Calculated properties

Formula	Symmetry	System	Method	Remark	Calculated E_gap [eV]
BeZn2Hg2Te5	Pm	-	LC-ωPBE	-	5.78
Sr4Al2Ge2AsP	Pm	-	DFT (r2SCAN)	-	0.38
LaIrAl3	-	thin (100)-oriented layer, approximately 9 Å thick	HISS+SOC	-	0.00
Nb2Mo2WAl	Cm	-	hybrid DFT (HSE06)	-	0.00
Pd2Au8Ag	-	thin (110)-oriented layer, thickness: approx. 8 Å, indexing: ordered cell	hybrid DFT (HSE06)	-	0.00
(100) CsCuS surface	Cmcm	7.9-Å-thick slab	hybrid DFT (HSE06)	-	1.29
KLi2LuSb2	C2/m	-	hybrid DFT (HSE06)	-	1.07
NiAu4	I4/m	-	AM05	-	0.00
SrAg2Te2	I4/mmm	-	DFT (LDA)	-	0.36
(11-20) KNaCu2Te2 surface	P-3m1	6.6-Å-thick slab	hybrid DFT (HSE06)	-	2.43
WRh3	Pmmn	-	DFT (r2SCAN)	-	0.00
Sb2CrS6	C2/m	freestanding sheet, 2-layer	r2SCAN+rVV10	-	0.00
(100) YScSb surface	P4/nmm	8.6-Å-thick slab	HSE03	-	0.00
TlO3Br	R3m	-	WC	-	3.51
Ba2LaFeO6	Fm-3m	-	DFT (r2SCAN)	not the ground state; doubtful: two programs disagree under PBEsol	1.03
TaMo3	C2/m	-	hybrid DFT (HSE06)	-	0.00
(110) Co2ZnSi surface	P4/mmm	7.6-Å-thick slab	DFT (LDA)	-	0.00
(110) Fr2NiCl6 surface	Fm-3m	3.6-Å-thick slab	hybrid DFT (HSE06)	-	2.30
LaAl3S6	R3	-	hybrid DFT (HSE06)	-	2.94
K2MgGeSe4	-	thin (100)-oriented layer, about 12 Å thick, orientation given in the ordered crystal's axes, with sulfur in place of the outermost selenium	hybrid DFT (HSE06)	-	3.37
HfZrTaSe6	Cm	-	r2SCAN+rVV10	-	0.00
Ba2In3Bi2	-	thin (100)-oriented layer, thickness: approx. 12 Å, indexing: ordered cell	hybrid DFT (HSE06)	-	0.00
BaYZn2Ge2	-	thin (11-20)-oriented layer, about 8 Å thick, orientation given in the ordered crystal's axes, with cadmium in place of the outermost zinc	hybrid DFT (HSE06)	-	0.00
CoPt2Ni2Si4	-	thin (11-20)-oriented layer, roughly 8 Å in thickness, outermost Co sites occupied by Ru	hybrid DFT (HSE06)	-	0.00